1. Sc impurity at the Sigma 11 (113) symmetric tilt boundary about [1-10] in fcc Ir, preferred segregation site, areal solute density 1/0.86 nm⁻²: r²SCAN d_min(Sc-Ir) at the Sc solute 2.75 Å, Bader charge of the scandium solute 1.63 e, Voronoi cell volume of the Sc solute 15.5 Å³